Within DFT (PBEsol), cubic Ag7In in #225 is found to have a bulk resistivity at room temperature of 4 μΩ cm. Within MS-PBEl, hexagonal Zr4GaC2P in #187 is found to have a formation energy from the elements of -1.0 eV atom⁻¹. orthorhombic NbRuIrCu in #47 was studied in HSE06 hybrid DFT, where its formation energy from the elements equals -0.3 eV atom⁻¹. Within DFT (PBEsol), Ga5AlSb6 in Pmm2 is found to have a calculated energy band gap of 0.2 eV.